Relaxed structures from a DFT study of an In vacancy near the interface of Al2O3 on As-terminated In0.5Ga0.5As(001)

They can include metastable forms and reference structures, such as a clean host or a free molecule. Learned potentials proposed many of the starting structures, and made any amorphous part.

A periodic cell (Al58As56Ga24H4In23O81, charge +2, net moment 1 μB), relaxed in r2SCAN:
246
Lattice="11.849 0 0 0 11.7451 0 -0.5169 -0.4714 31.2563" pbc="T T T"
As 4.156 4.702 0.192
As 0.965 0.796 0.292
As 8.047 2.052 0.259
As 8.127 7.786 0.262
As 10.602 4.817 0.382
H 5.212 5.783 0.378
As 0.634 6.456 0.358
As 9.673 9.701 0.629
As 3.412 9.58 0.823
Ga 2.974 0.148 1.344
In 11.763 2.799 1.615
In 5.847 3.048 1.631
In 5.807 8.752 1.567
In 0.172 8.766 1.698
Ga 8.58 11.709 1.719
Ga 2.545 5.668 1.794
Ga 9.098 6.055 1.871
As 4.229 1.442 3.029
As 7.497 4.467 3.111
As 4.185 7.121 3.086
As 10.132 1.341 3.226
As 7.286 10.198 3.199
As 1.399 4.153 3.294
As 10.342 7.48 3.41
As 11.66 11.533 4.481
In 5.713 -0.062 4.619
Ga 2.811 2.75 4.648
Ga 8.711 2.865 4.637
In 5.768 5.704 4.674
In 11.698 5.705 4.726
Ga 8.764 8.815 4.69
Ga 3.12 8.326 4.896
As 1.263 1.235 5.998
As 7.305 1.419 6.083
As 4.154 4.216 6.144
As 10.024 4.31 6.146
As 7.337 7.307 6.091
As 4.116 10.19 6.079
As 10.155 10.372 6.091
As 1.44 7.174 6.19
Ga 8.702 0.017 7.576
In 11.632 2.806 7.568
Ga 2.814 5.696 7.636
Ga 8.658 5.815 7.588
In 5.75 8.732 7.626
In 11.69 8.756 7.588
Ga 2.678 11.571 7.578
In 5.748 2.815 7.668
As 4.092 1.305 9.023
As 1.401 4.256 9.034
As 4.157 7.205 9.042
As 10.05 7.273 9.02
As 7.377 10.235 9.019
As 10.065 1.38 9.078
As 7.329 4.342 9.078
As 1.409 10.153 9.117
Ga 2.772 2.806 10.517
Ga 8.711 2.868 10.522
In 11.62 5.742 10.501
Ga 2.791 8.63 10.543
Ga 8.699 8.747 10.536
In 5.749 -0.106 10.551
In 11.648 -0.099 10.571
In 5.708 5.767 10.591
As 1.387 1.409 11.988
As 7.349 1.432 11.983
As 4.121 4.247 12.026
As 10.079 4.252 12.018
As 1.366 7.183 11.971
As 7.318 7.266 11.986
As 4.199 10.075 11.961
As 10.07 10.184 12.031
Ga 2.802 -0.14 13.289
Ga 8.661 5.741 13.396
Ga 8.744 0.006 13.466
Ga 2.67 5.68 13.463
In -0.187 8.667 13.5
In -0.175 2.826 13.596
In 5.79 2.858 13.553
In 5.76 8.666 13.594
As 4.137 1.261 14.778
As 1.434 10.267 14.79
As 4.011 7.126 14.9
As 9.973 7.156 14.865
As 7.41 10.298 14.883
As 7.318 4.441 15.036
As 10.116 1.362 15.118
As 1.385 4.274 15.126
Ga 2.853 8.869 16.248
Ga 8.781 8.8 16.307
In 5.616 -0.186 16.375
Ga 2.778 2.543 16.399
Ga 8.693 2.948 16.462
In 11.522 5.799 16.492
In -0.09 -0.214 16.595
In 5.512 5.737 16.568
As 0.76 7.994 17.481
As 6.586 7.982 17.504
H 8.421 0.339 17.722
As 4.548 3.535 17.742
As 2.118 0.6 17.771
As 7.314 1.378 17.758
As 4.66 9.603 17.847
As 10.645 9.486 17.908
As 9.985 4.507 18.24
H 1.096 7.722 18.934
Al 3 3.96 19.443
O 9.59 -0.249 19.737
O 1.395 4.665 19.765
O 6.864 5.899 19.825
Al -0.173 3.74 19.869
Al 6.906 7.843 19.91
O -0.008 1.951 19.969
Al 8.622 5.709 19.97
Al 1.569 1.048 20.082
Al 7.454 1.745 20.192
O 6.922 9.614 20.193
O 4.504 0.344 20.315
O 8.767 7.484 20.394
Al 10.391 1.043 20.494
O 9.126 2.33 20.518
Al 8.319 10.665 20.519
O 3.81 5.16 20.572
Al 5.616 10.82 20.64
O 2.741 2.499 20.658
O 6.082 2.794 20.707
Al 4.491 1.953 20.771
Al 5.464 5.746 20.883
O 7.115 0.168 20.953
Al 2.118 5.837 21.062
O 5.443 7.513 21.099
O 1.154 -0.134 21.284
O 2.621 7.509 21.452
O 11.139 3.856 21.598
O 8.729 4.953 21.599
O 0.373 6.382 21.631
Al 9.84 8.239 21.657
O -0.31 8.884 21.864
O 9.123 9.865 21.88
Al 9.327 3.318 22.013
Al 4.135 8.305 22.037
O 4.72 10.028 22.029
O 10.497 0.727 22.275
O 6.23 5.126 22.414
Al 1.063 7.835 22.44
Al 0.66 10.39 22.373
O 4.41 2.633 22.51
Al 6.17 3.325 22.463
O 1.978 4.749 22.517
O 7.784 2.546 22.643
Al 0.177 4.974 22.648
Al 2.705 3.18 22.728
Al 7.914 5.893 22.918
O 9.272 7.156 22.983
O 1.918 9.38 23.078
Al 9.743 10.851 23.208
Al 11.407 1.832 23.337
O 1.241 2.395 23.311
Al 4.785 10.96 23.59
O 10.09 2.983 23.674
O 5.89 0.724 23.758
O 4.098 7.711 23.753
O 11.416 10.732 23.822
O 8.471 0.009 24.006
Al 7.474 1.466 24.008
O 3.529 0.495 24.137
O 1.211 7.276 24.154
O 6.106 3.14 24.322
O 11.441 5.146 24.341
O 7.089 7.051 24.256
Al 4.636 1.923 24.433
O 8.304 4.845 24.381
O 6.124 9.98 24.378
O 9.058 9.427 24.543
O 3.224 3.279 24.622
Al 8.812 7.706 24.619
Al 2.572 8.545 24.595
Al 5.398 7.189 24.819
Al 9.943 4.281 24.892
O 3.759 9.952 24.882
O -0.044 1.401 25.032
Al 7.71 10.436 24.952
Al 6.673 4.621 25.106
Al 1.532 2.38 25.205
O 5.114 5.478 25.286
Al -0.126 -0.297 25.398
Al 0.811 6.024 25.38
Al 3.011 -0.315 25.69
O 7.913 1.651 25.803
Al 3.606 4.599 25.802
O 9.606 6.945 25.937
O 2.488 5.892 25.975
Al 5.316 9.848 26.002
O 1.347 10.728 25.981
O 1.002 3.692 26.234
O 2.453 1.29 26.297
O 4.956 1.917 26.268
O 9.86 3.445 26.441
O 5.326 8.096 26.367
O 2.225 8.416 26.367
O 10.326 0.012 26.486
Al 9.549 1.651 26.58
O 7.1 10.284 26.597
Al 6.57 2.307 26.754
O 6.818 4.073 26.756
O 4.386 11.068 26.931
O 0.297 6.631 27.027
Al 10.566 7.545 27.242
O 11.16 9.222 27.279
O 3.551 3.818 27.441
Al 1.143 9.53 27.378
Al 3.53 2.003 27.526
Al 2.195 6.962 27.501
Al 1.114 3.619 27.975
Al 10.623 10.797 27.983
Al 5.213 7.618 28.1
Al 9.697 3.697 28.282
Al 6.764 4.829 28.346
O 3.857 6.508 28.283
O 8.387 8.456 28.344
Al 7.685 10.016 28.25
O 9.396 1.915 28.362
O 6.91 1.995 28.431
O 0.449 11.098 28.433
O 6.594 6.566 28.459
O 1.852 2.104 28.631
O 11.36 4.106 28.645
O 1.74 5.233 28.69
O 1.779 8.415 28.723
O 9.054 11.097 28.722
Al 4.746 11.186 28.685
O 8.469 4.894 28.761
O 10.304 6.761 28.828
O 4.455 1.314 28.927
O 4.672 9.121 28.908
Al 3.635 4.852 28.955
O 6.543 11.148 29.04
Al 8.43 6.853 29.08
Al 8.034 0.799 29.192
O 5.442 4.071 29.228
Al -0.043 5.775 29.156
O 2.963 11.026 29.25
Al 1.543 0.449 29.347
Al 5.685 2.332 29.688
Al 3.019 9.271 29.671
H 9.39 9.539 30.433

A periodic cell (Al58As56Ga24H4In23O81, charge +3), relaxed in r2SCAN:
246
Lattice="11.849 0 0 0 11.7451 0 -0.5169 -0.4714 31.2563" pbc="T T T"
As 4.163 4.752 0.22
As 8.038 7.655 0.242
As 0.894 0.77 0.254
As 7.952 1.962 0.254
As 10.678 4.951 0.315
As 0.709 6.616 0.327
H 5.256 5.796 0.398
As 9.533 9.601 0.521
As 3.391 9.431 0.722
Ga 7.998 11.433 1.186
In 0.317 3.033 1.259
In 5.734 8.69 1.592
In 5.716 3.012 1.681
Ga 2.655 11.582 1.65
In 11.753 8.677 1.829
Ga 2.603 5.794 1.854
Ga 9.059 5.984 1.859
As 4.13 1.369 3.006
As 7.429 4.459 3.092
As 4.15 7.216 3.207
As 7.256 10.224 3.172
As 1.434 4.185 3.307
As 1.368 10.246 3.391
As 10.2 7.359 3.463
In 5.66 -0.033 4.617
As 11.647 0.006 4.594
Ga 2.85 2.742 4.66
In 5.735 5.784 4.72
Ga 2.823 8.684 4.742
Ga 8.775 8.847 4.73
In 11.736 5.727 4.771
Ga 8.421 3.204 4.939
As 1.4 1.204 6.086
As 7.353 1.366 6.081
As 7.37 7.322 6.129
As 4.191 10.179 6.145
As 10.271 10.313 6.118
As 4.199 4.196 6.157
As 10.096 4.337 6.239
As 1.504 7.192 6.183
Ga 8.803 -0.028 7.601
In 11.708 2.753 7.624
Ga 2.853 5.707 7.623
In -0.086 8.689 7.647
In 5.786 2.8 7.706
Ga 8.699 5.859 7.67
In 5.779 8.729 7.672
Ga 2.809 11.557 7.654
As 1.453 4.267 9.044
As 7.429 10.227 9.037
As 4.161 1.307 9.097
As 10.104 1.367 9.111
As 7.36 4.344 9.098
As 4.182 7.196 9.062
As 10.097 7.282 9.096
As 1.461 10.152 9.139
In 11.667 5.719 10.543
In -0.153 -0.115 10.603
In 5.817 -0.12 10.6
Ga 2.813 2.82 10.552
Ga 8.743 2.868 10.551
In 5.729 5.767 10.619
Ga 2.824 8.625 10.572
Ga 8.735 8.76 10.587
As 1.425 1.41 12.005
As 7.394 1.434 12.017
As 10.112 4.243 12.046
As 1.401 7.181 11.997
As 7.346 7.264 12.006
As 4.24 10.064 11.982
As 4.153 4.252 12.059
As 10.11 10.187 12.069
Ga 2.837 -0.147 13.303
Ga 8.688 5.74 13.417
Ga 8.786 0.009 13.503
Ga 2.697 5.681 13.494
In -0.154 8.658 13.53
In -0.143 2.812 13.621
In 5.82 2.855 13.581
In 5.788 8.655 13.626
As 4.161 1.257 14.79
As 1.464 10.266 14.806
As 4.035 7.123 14.927
As 9.999 7.154 14.885
As 7.44 10.295 14.899
As 10.147 1.361 15.147
As 1.409 4.271 15.143
As 7.342 4.443 15.053
Ga 8.808 8.799 16.328
Ga 2.873 8.867 16.27
In 5.64 -0.189 16.382
Ga 2.795 2.536 16.409
Ga 8.717 2.952 16.477
In 11.546 5.795 16.509
In -0.064 -0.222 16.615
In 5.532 5.728 16.592
As 0.786 7.988 17.497
As 6.606 7.979 17.506
H 8.436 0.34 17.725
As 2.145 0.593 17.781
As 7.329 1.378 17.753
As 4.562 3.521 17.758
As 10.671 9.48 17.93
As 4.685 9.605 17.859
As 9.993 4.504 18.239
H 1.128 7.717 18.949
Al 2.995 3.954 19.44
O 9.581 -0.265 19.731
O 1.389 4.654 19.759
O 6.86 5.889 19.821
Al -0.174 3.724 19.866
Al 6.903 7.833 19.91
O -0.011 1.935 19.96
Al 8.618 5.701 19.96
Al 1.568 1.035 20.084
Al 7.447 1.738 20.183
O 6.915 9.601 20.196
O 4.486 0.34 20.309
O 8.761 7.474 20.389
Al 10.384 1.03 20.48
O 9.121 2.32 20.504
Al 8.306 10.657 20.515
O 3.801 5.152 20.572
Al 5.597 10.807 20.614
O 2.731 2.497 20.674
O 6.077 2.792 20.697
Al 4.488 1.95 20.759
O 7.099 0.161 20.936
Al 5.457 5.736 20.876
Al 2.106 5.829 21.056
O 5.434 7.501 21.091
O 1.152 -0.147 21.285
O 2.604 7.5 21.449
O 11.138 3.833 21.598
O 8.729 4.943 21.588
O 0.358 6.37 21.625
Al 9.834 8.232 21.648
O -0.32 8.873 21.866
O 9.114 9.857 21.875
Al 9.319 3.306 21.997
Al 4.123 8.296 22.02
O 4.701 10.019 22.01
O 10.487 0.721 22.263
O 6.227 5.119 22.409
Al 1.045 7.815 22.446
Al 0.652 10.376 22.367
O 4.409 2.625 22.505
Al 6.165 3.319 22.451
O 1.966 4.737 22.51
O 7.775 2.535 22.627
Al 0.168 4.965 22.642
Al 2.694 3.163 22.691
Al 7.912 5.887 22.901
O 9.27 7.146 22.973
O 1.896 9.359 23.083
Al 9.739 10.852 23.192
Al 11.396 1.831 23.321
O 1.235 2.382 23.305
Al 4.773 10.953 23.568
O 10.071 2.971 23.663
O 4.087 7.703 23.738
O 5.883 0.713 23.753
O 11.411 10.738 23.815
O 8.463 0 23.993
Al 7.467 1.456 23.99
O 3.518 0.492 24.117
O 7.085 7.045 24.242
O 1.202 7.238 24.162
O 6.104 3.13 24.313
O 11.431 5.129 24.338
Al 4.626 1.919 24.41
O 8.297 4.842 24.368
O 6.11 9.965 24.358
O 9.05 9.42 24.541
O 3.215 3.28 24.611
Al 8.805 7.701 24.603
Al 2.565 8.528 24.578
Al 5.394 7.187 24.794
Al 9.929 4.272 24.868
O 3.743 9.948 24.866
Al 7.696 10.426 24.929
O -0.071 1.423 25.035
Al 6.663 4.621 25.081
Al 1.523 2.396 25.186
O 5.109 5.478 25.27
Al -0.133 -0.283 25.384
Al 0.816 5.969 25.393
Al 2.998 -0.312 25.666
O 7.917 1.646 25.788
Al 3.608 4.597 25.788
O 9.597 6.943 25.928
O 2.498 5.897 25.99
Al 5.297 9.846 25.979
O 1.334 10.74 25.975
O 1.006 3.726 26.219
O 2.436 1.298 26.277
O 4.948 1.91 26.252
O 5.316 8.092 26.343
O 2.201 8.42 26.344
O 9.861 3.446 26.424
O 10.322 0.006 26.481
Al 9.56 1.65 26.547
O 7.083 10.29 26.579
Al 6.566 2.302 26.72
O 6.807 4.065 26.731
O 4.372 11.075 26.908
O 0.292 6.596 27.079
Al 10.557 7.549 27.219
O 11.149 9.217 27.272
O 3.554 3.817 27.433
Al 1.134 9.539 27.36
Al 3.526 2.001 27.496
Al 2.223 6.989 27.483
Al 1.117 3.617 27.967
Al 10.616 10.796 27.973
Al 5.226 7.618 28.07
Al 9.699 3.701 28.247
Al 7.66 10.025 28.23
O 9.399 1.915 28.341
Al 6.751 4.802 28.322
O 3.86 6.519 28.285
O 6.909 2.01 28.41
O 6.587 6.537 28.414
O 8.318 8.454 28.37
O 0.444 11.084 28.43
O 1.841 2.098 28.62
O 11.358 4.127 28.623
O 8.455 4.87 28.746
O 1.753 5.207 28.71
O 1.784 8.42 28.692
O 9.044 11.088 28.716
Al 4.736 11.186 28.657
O 10.266 6.773 28.804
O 4.442 1.313 28.904
Al 3.627 4.858 28.944
O 4.692 9.135 28.86
Al -0.034 5.824 29.04
Al 8.398 6.824 29.037
O 6.535 11.17 29.025
Al 8.044 0.81 29.143
O 5.432 4.065 29.233
O 2.963 11.027 29.242
Al 1.541 0.441 29.332
Al 5.666 2.324 29.647
Al 3.039 9.266 29.632
H 9.41 9.265 30.333

A periodic cell (Al58As56Ga24H4In23O81, charge +3), relaxed in r2SCAN:
246
Lattice="11.849 0 0 0 11.7451 0 -0.5169 -0.4714 31.2563" pbc="T T T"
As 8.067 2.058 0.229
As 4.197 4.713 0.184
As 0.719 6.333 0.206
As 0.896 0.799 0.291
As 10.601 4.818 0.348
As 8.137 7.838 0.275
H 5.237 5.811 0.361
As 9.688 9.769 0.594
As 3.212 9.56 0.888
Ga 2.874 0.168 1.397
In 0.124 8.569 1.415
In 11.738 2.818 1.62
In 5.888 3.079 1.614
Ga 8.586 0.028 1.737
In 5.703 8.734 1.656
Ga 2.577 5.637 1.784
Ga 9.162 6.094 1.871
As 4.253 1.464 2.996
As 7.55 4.494 3.1
As 4.182 7.073 3.132
As 10.144 1.362 3.246
As 7.277 10.227 3.162
As 1.411 4.149 3.281
As 10.442 7.536 3.401
As 11.684 11.552 4.477
In 5.724 -0.029 4.618
Ga 2.836 2.756 4.64
Ga 8.734 2.89 4.651
In 5.824 5.691 4.697
In 11.749 5.715 4.735
Ga 8.796 8.863 4.657
Ga 3.146 8.339 4.93
As 1.282 1.25 5.988
As 7.319 1.446 6.08
As 4.175 4.222 6.14
As 10.051 4.34 6.142
As 7.383 7.338 6.064
As 4.143 10.211 6.077
As 10.174 10.399 6.082
As 1.462 7.192 6.208
Ga 8.714 0.039 7.577
In 11.654 2.825 7.57
Ga 2.843 5.705 7.645
Ga 8.682 5.84 7.59
In 5.785 8.749 7.621
In 11.696 8.774 7.598
Ga 2.695 11.587 7.582
In 5.759 2.826 7.683
As 4.104 1.315 9.026
As 1.421 4.27 9.033
As 4.187 7.222 9.032
As 10.065 7.29 9.025
As 7.397 10.254 9.017
As 10.082 1.4 9.071
As 7.345 4.364 9.07
As 1.424 10.171 9.112
Ga 2.786 2.818 10.525
Ga 8.724 2.886 10.521
In 11.636 5.755 10.507
Ga 2.81 8.644 10.54
Ga 8.713 8.764 10.546
In 5.763 -0.095 10.559
In 11.661 -0.082 10.574
In 5.724 5.781 10.598
As 1.397 1.425 11.989
As 7.362 1.45 11.978
As 4.134 4.26 12.025
As 10.09 4.266 12.017
As 1.383 7.2 11.965
As 7.332 7.282 11.988
As 4.212 10.086 11.96
As 10.082 10.2 12.032
Ga 2.812 -0.128 13.289
Ga 8.671 5.753 13.4
Ga 8.752 0.021 13.47
Ga 2.679 5.693 13.464
In -0.175 8.678 13.502
In -0.169 2.837 13.601
In 5.802 2.87 13.558
In 5.769 8.676 13.601
As 4.144 1.274 14.776
As 1.443 10.281 14.789
As 4.018 7.136 14.898
As 9.984 7.168 14.865
As 7.417 10.311 14.883
As 7.326 4.455 15.037
As 10.121 1.374 15.119
As 1.391 4.288 15.123
Ga 2.857 8.878 16.248
Ga 8.787 8.811 16.308
In 5.619 -0.175 16.374
Ga 2.78 2.555 16.397
Ga 8.698 2.96 16.466
In 11.526 5.808 16.499
In -0.088 -0.204 16.595
In 5.513 5.745 16.572
As 0.768 8.003 17.48
As 6.591 7.988 17.503
H 8.422 0.349 17.718
As 4.545 3.546 17.745
As 2.121 0.612 17.766
As 7.315 1.388 17.754
As 4.666 9.61 17.842
As 10.651 9.495 17.907
As 9.986 4.512 18.243
H 1.109 7.736 18.933
Al 2.992 3.964 19.447
O 9.579 -0.254 19.733
O 1.387 4.665 19.778
O 6.851 5.898 19.832
Al -0.18 3.741 19.882
Al 6.893 7.838 19.914
O -0.017 1.951 19.969
Al 8.61 5.705 19.968
Al 1.563 1.05 20.077
Al 7.446 1.743 20.188
O 6.907 9.608 20.196
O 4.488 0.339 20.317
O 8.757 7.48 20.39
Al 10.383 1.039 20.485
O 9.119 2.327 20.521
Al 8.305 10.66 20.511
O 3.8 5.155 20.584
Al 5.601 10.815 20.638
O 2.735 2.5 20.662
O 6.074 2.79 20.71
Al 4.484 1.948 20.771
O 7.103 0.165 20.946
Al 5.452 5.743 20.891
Al 2.106 5.829 21.078
O 5.429 7.509 21.11
O 1.142 -0.136 21.274
O 2.602 7.501 21.463
O 11.138 3.845 21.618
O 8.721 4.943 21.595
O 0.36 6.367 21.661
Al 9.825 8.233 21.654
O -0.322 8.877 21.849
O 9.109 9.86 21.874
Al 9.321 3.312 22.016
Al 4.116 8.302 22.042
O 4.705 10.024 22.031
O 10.487 0.721 22.27
O 6.22 5.118 22.423
Al 1.041 7.832 22.443
Al 0.652 10.383 22.355
O 4.403 2.62 22.515
Al 6.161 3.315 22.467
O 1.98 4.748 22.538
O 7.777 2.541 22.648
Al 2.699 3.172 22.722
Al 0.179 4.958 22.68
Al 7.904 5.877 22.913
O 9.242 7.149 22.979
O 1.914 9.381 23.068
Al 9.741 10.861 23.181
Al 11.406 1.831 23.323
O 1.237 2.391 23.302
Al 4.771 10.955 23.587
O 10.086 2.975 23.683
O 5.883 0.715 23.755
O 4.071 7.708 23.764
O 11.404 10.706 23.806
O 8.464 -0.008 23.998
Al 7.471 1.45 24
O 3.52 0.481 24.15
O 1.151 7.322 24.181
O 6.091 3.139 24.33
O 7.065 7.019 24.29
Al 4.628 1.912 24.431
O 8.293 4.836 24.379
O 11.431 5.148 24.376
O 6.105 9.967 24.378
O 9.047 9.405 24.545
O 3.209 3.252 24.627
Al 8.8 7.686 24.621
Al 2.548 8.555 24.596
Al 5.367 7.183 24.831
Al 9.928 4.274 24.896
O 3.748 9.942 24.895
Al 7.701 10.414 24.928
O -0.036 1.368 25.004
Al 6.642 4.642 25.089
Al 1.533 2.34 25.205
O 5.063 5.475 25.291
Al -0.131 -0.323 25.376
Al 0.723 6.111 25.422
Al 3.003 -0.336 25.703
O 7.917 1.646 25.789
Al 3.549 4.591 25.792
O 9.624 6.948 25.936
O 2.404 5.867 25.985
Al 5.307 9.836 26.002
O 1.334 10.694 25.976
O 2.449 1.254 26.321
O 4.963 1.873 26.264
O 0.992 3.603 26.27
O 9.839 3.444 26.446
O 5.309 8.09 26.392
O 2.208 8.386 26.375
O 10.343 0.022 26.489
Al 9.551 1.652 26.564
O 7.107 10.251 26.583
Al 6.571 2.314 26.724
O 6.801 4.087 26.743
O 4.369 11.019 26.969
O 0.241 6.635 27.145
Al 10.333 7.673 27.345
O 11.149 9.251 27.312
O 3.574 3.792 27.422
Al 1.131 9.502 27.379
Al 3.551 1.978 27.518
Al 2.202 6.945 27.51
Al 1.105 3.56 27.995
Al 10.666 10.847 27.992
Al 5.188 7.615 28.122
O 8.538 8.403 28.216
Al 7.743 9.974 28.204
Al 9.684 3.684 28.283
Al 6.749 4.844 28.328
O 3.857 6.482 28.276
O 9.404 1.893 28.357
O 6.918 1.965 28.398
O 6.6 6.593 28.487
O 0.496 11.098 28.451
O 11.349 4.099 28.624
O 1.886 2.084 28.675
O 1.761 5.183 28.664
O 1.783 8.407 28.735
O 9.078 11.071 28.717
Al 4.763 11.152 28.712
O 8.446 4.878 28.769
O 4.479 1.287 28.927
Al 3.627 4.819 28.928
Al -0.036 5.814 28.921
O 10.261 6.744 28.879
O 4.652 9.087 28.987
O 6.577 11.077 29.029
Al 8.421 6.823 29.117
Al 8.041 0.772 29.163
O 5.449 4.06 29.218
Al 1.577 0.44 29.382
O 3 11.022 29.355
Al 5.707 2.321 29.656
Al 2.987 9.259 29.719
H 9.376 9.599 30.393

A periodic cell (Al58As56Ga24H4In23O81, charge +2, net moment 1 μB), relaxed in r2SCAN:
246
Lattice="11.849 0 0 0 11.7451 0 -0.5169 -0.4714 31.2563" pbc="T T T"
As 7.884 2.052 0.202
As 4.16 4.769 0.23
As 8.058 7.645 0.246
As 0.903 0.755 0.256
As 10.684 4.952 0.371
H 5.26 5.803 0.406
As 0.715 6.633 0.472
As 9.491 9.646 0.529
As 3.375 9.391 0.712
Ga 7.589 11.334 0.887
In 0.33 3.015 1.267
In 5.766 8.763 1.582
In 5.72 2.99 1.665
Ga 2.654 11.546 1.654
Ga 2.638 5.785 1.908
Ga 9.035 5.987 1.886
In 11.646 8.732 1.87
As 4.154 1.323 3.009
As 7.413 4.444 3.11
As 4.178 7.236 3.21
As 7.345 10.194 3.176
As 1.456 4.149 3.325
As 1.361 10.224 3.41
As 10.176 7.339 3.512
As 11.654 -0.015 4.623
In 5.702 11.622 4.584
Ga 2.872 2.693 4.662
In 5.731 5.782 4.731
In 11.739 5.7 4.766
Ga 2.827 8.661 4.751
Ga 8.73 8.833 4.767
Ga 8.407 3.184 4.949
As 1.412 1.18 6.106
As 7.347 1.331 6.08
As 10.277 10.286 6.142
As 4.202 4.174 6.16
As 10.099 4.312 6.245
As 1.504 7.165 6.191
As 7.371 7.276 6.177
As 4.194 10.161 6.156
Ga 8.81 -0.043 7.601
In 11.71 2.733 7.623
Ga 2.853 5.683 7.624
In 5.792 2.773 7.696
Ga 8.7 5.822 7.69
In -0.08 8.667 7.652
In 5.776 8.706 7.677
Ga 2.817 11.534 7.664
As 7.431 10.208 9.041
As 4.168 1.29 9.107
As 10.109 1.349 9.12
As 1.454 4.245 9.052
As 7.362 4.306 9.115
As 4.179 7.173 9.073
As 10.103 7.258 9.107
As 1.468 10.125 9.153
In 11.673 5.7 10.546
In -0.148 -0.136 10.601
In 5.824 -0.138 10.6
Ga 2.817 2.801 10.554
Ga 8.749 2.843 10.56
In 5.733 5.745 10.617
Ga 2.828 8.603 10.58
Ga 8.739 8.742 10.585
As 1.428 1.391 12.01
As 7.399 1.412 12.028
As 1.404 7.16 12.007
As 7.348 7.246 12.008
As 4.245 10.048 11.989
As 4.155 4.236 12.066
As 10.117 4.225 12.054
As 10.113 10.172 12.072
Ga 2.842 -0.162 13.305
Ga 8.692 5.726 13.416
Ga 8.792 -0.007 13.507
Ga 2.702 5.665 13.498
In -0.15 8.645 13.527
In -0.137 2.796 13.623
In 5.825 2.841 13.579
In 5.794 8.641 13.626
As 4.166 1.245 14.792
As 1.466 10.253 14.808
As 4.039 7.111 14.93
As 10.001 7.145 14.883
As 7.445 10.282 14.903
As 1.414 4.255 15.148
As 7.346 4.43 15.053
As 10.151 1.349 15.154
Ga 8.813 8.788 16.328
Ga 2.878 8.856 16.269
In 5.647 -0.199 16.383
Ga 2.803 2.523 16.41
Ga 8.719 2.943 16.477
In 11.55 5.787 16.501
In -0.059 -0.233 16.616
In 5.539 5.718 16.59
As 0.789 7.977 17.498
As 6.609 7.973 17.504
H 8.439 0.337 17.736
As 2.148 0.583 17.782
As 7.331 1.375 17.761
As 4.571 3.514 17.756
As 10.676 9.469 17.931
As 4.687 9.596 17.857
As 9.991 4.508 18.233
H 1.125 7.699 18.949
Al 3.005 3.957 19.433
O 9.601 -0.256 19.729
O 1.4 4.664 19.741
O 6.868 5.897 19.815
O -0.007 1.952 19.949
Al -0.168 3.74 19.852
Al 6.913 7.845 19.905
Al 8.625 5.711 19.956
Al 1.571 1.053 20.075
Al 7.456 1.749 20.192
O 6.93 9.617 20.183
O 4.512 0.353 20.306
O 8.769 7.483 20.388
Al 10.396 1.042 20.482
O 9.131 2.33 20.505
Al 8.324 10.667 20.51
O 3.813 5.164 20.556
Al 5.62 10.824 20.621
O 2.737 2.502 20.654
O 6.084 2.801 20.7
Al 4.491 1.963 20.759
O 7.121 0.17 20.946
Al 5.466 5.749 20.87
Al 2.12 5.842 21.037
O 5.448 7.516 21.084
O 1.144 -0.122 21.275
O 2.625 7.516 21.415
O 11.141 3.86 21.577
O 8.735 4.957 21.583
O 0.375 6.391 21.595
Al 9.842 8.24 21.65
O -0.312 8.892 21.845
O 9.12 9.863 21.872
Al 9.33 3.323 21.995
Al 4.136 8.316 22.009
O 4.723 10.036 22.009
O 10.491 0.73 22.265
O 6.233 5.132 22.402
Al 1.071 7.847 22.397
Al 0.653 10.399 22.36
O 4.405 2.648 22.499
Al 6.169 3.331 22.454
O 1.972 4.754 22.492
O 7.784 2.549 22.624
Al 0.174 4.988 22.617
Al 2.695 3.185 22.717
Al 7.919 5.898 22.899
O 9.273 7.16 22.979
O 1.924 9.392 23.042
Al 9.739 10.848 23.198
Al 11.399 1.836 23.325
O 1.232 2.397 23.305
Al 4.782 10.972 23.57
O 5.884 0.739 23.738
O 10.089 2.993 23.655
O 4.096 7.722 23.721
O 11.412 10.733 23.811
O 8.466 0.003 23.992
Al 7.476 1.462 23.98
O 3.523 0.509 24.115
O 1.225 7.285 24.102
O 7.081 7.042 24.246
O 6.105 3.154 24.309
O 11.439 5.162 24.309
Al 4.625 1.939 24.409
O 8.309 4.85 24.358
O 6.121 9.995 24.365
O 9.054 9.422 24.536
O 3.206 3.291 24.608
Al 8.805 7.701 24.62
Al 2.574 8.558 24.56
Al 5.384 7.193 24.792
Al 9.947 4.294 24.869
O 3.754 9.967 24.854
Al 7.708 10.432 24.945
O -0.072 1.411 25.026
Al 6.668 4.651 25.074
Al 1.513 2.39 25.198
O 5.098 5.485 25.263
Al 0.815 6.051 25.328
Al -0.14 -0.289 25.387
Al 3.004 -0.302 25.666
O 7.917 1.665 25.767
Al 3.596 4.606 25.79
O 2.478 5.896 25.951
O 9.573 6.942 25.954
Al 5.305 9.853 25.983
O 1.337 10.741 25.957
O 4.932 1.949 26.243
O 0.974 3.691 26.233
O 2.437 1.298 26.282
O 5.311 8.099 26.334
O 2.222 8.433 26.325
O 9.863 3.456 26.419
O 10.309 0.009 26.475
Al 9.552 1.658 26.546
O 7.096 10.271 26.588
Al 6.559 2.332 26.69
O 6.813 4.095 26.721
O 0.303 6.668 26.939
O 4.382 11.088 26.9
Al 10.591 7.523 27.23
O 11.14 9.221 27.27
Al 1.128 9.538 27.343
O 3.509 3.837 27.439
Al 3.509 2.02 27.51
Al 2.158 6.981 27.466
Al 1.095 3.637 27.971
Al 10.609 10.796 27.976
Al 5.195 7.618 28.062
Al 9.686 3.706 28.242
Al 7.671 10.014 28.247
O 9.385 1.923 28.332
Al 6.741 4.827 28.318
O 3.825 6.52 28.262
O 6.897 2.009 28.36
O 6.573 6.56 28.413
O 8.352 8.45 28.382
O 0.439 11.103 28.412
O 1.834 2.113 28.627
O 11.339 4.097 28.674
O 8.451 4.886 28.741
O 1.691 5.246 28.725
O 1.767 8.433 28.674
O 9.039 11.102 28.72
Al 4.731 11.201 28.657
O 10.317 6.747 28.827
O 4.676 9.139 28.847
O 4.442 1.327 28.897
Al 3.609 4.875 28.955
O 6.532 11.169 29.012
Al 8.018 0.823 29.131
Al 8.412 6.827 29.062
O 5.414 4.08 29.206
O 2.958 11.035 29.236
Al 1.536 0.449 29.33
Al -0.083 5.738 29.297
Al 5.688 2.339 29.634
Al 3.024 9.269 29.622
H 9.506 9.17 30.373
